Simulation summary

Within PET-MAD-S 1.6 (machine-learned potential), monoclinic CsRbBi2S4 (space group C2, no. 5) is found to have a formation energy from the elements of -0.90 eV per atom.
Within DFT-LDA, orthorhombic CuAsSe2(100) (space group Pna2_1, no. 33) (7.6 Å thick film) is found to have an electron affinity χ of 4.67 eV.
C(Ga) in hexagonal YGaO3 (space group P6_3cm, no. 185) (1-in-6 replacement) was studied in r²SCAN (remark: doubtful), where its ΔE_sub equals 5.68 eV.
Within r²SCAN, monoclinic Zr2GeSiO8 (space group P2/m, no. 10) is found to have an electron band mass of 0.52 m₀.
tetragonal Sn3AsTe2(110) (space group I4/mmm, no. 139) (9.1 Å thick film) was studied in DFT-LDA, where its workfunction equals 4.74 eV.
orthorhombic LaIrZn (space group Pnma, no. 62) was studied in HISS, where its DOS within ~0.4 eV of EF equals 0.393 states/eV per atom.
triclinic SnHgS2(110) (space group P-1, no. 2) (9.2 Å thick film) was studied in HSEsol (remark: doubtful: it includes the strain energy of another functional's geometry), where its specific surface energy equals 0.16 J m⁻².
Within HSE, tetragonal YRu2GeSi(100) (space group I4mm, no. 107) (6.2 Å thick film) is found to have a workfunction of 4.41 eV.
Neutral H(i) in tetragonal ordered BaIn3.5Al0.5 (space group P-4m2, no. 115) (40-site supercell) was studied in r²SCAN, where its DOS within ~0.4 eV of EF equals 0.256 states/eV per atom.
Within LAK, neutral V(W) in rhombohedral WPt5 (space group R32, no. 155) (24-site supercell) is found to have a DOS within ~0.4 eV of EF of 0.835 states/eV per atom.
The (110) surface of Ag2ZnF5 (space group Cmcm) (8.0 Å film) was studied in HISS, where its calculated lowest direct bandgap equals 0.241 eV.
Within AM05, tetragonal U3Al2Si3 (space group I4cm, no. 108) (remark: doubtful: the result may owe much to the strain of another method's geometry) is found to have a DOS spin polarization near EF of 15.22 % and a largest on-site spin moment of 1.368 Bohr magnetons.
Within HSE, a slab model of the (110) surface of Zr3Te (slab thickness of about 10 Å) is found to have a workfunction of 3.75 eV.
Within GGA-PBEsol, Cd substituting for Hg in HgPo (space group P3121) (3.7% Cd) is found to have a calculated E_gap (HOMO-LUMO) of 0.137 eV.
Be(O) in 2H-BaNiO3 (1-in-18 replacement) was studied in HSE (remark: doubtful: the run may have ended in a false, metastable or unconverged electronic or spin state), where its calculated largest eigenvalue gap in the neighborhood of the Fermi level equals 0.892 eV, its calculated E_gap (HOMO-LUMO) equals 0.411 eV, its total spin magnetic moment of the cell equals 2 Bohr magnetons and its largest on-site spin moment equals 0.726 Bohr magnetons.
A slab model of the (101) surface of TiHg (slab thickness of about 14 Å) was studied in GGA-PBEsol (remark: doubtful), where its magnetization M equals 0.18 μ_B/atom.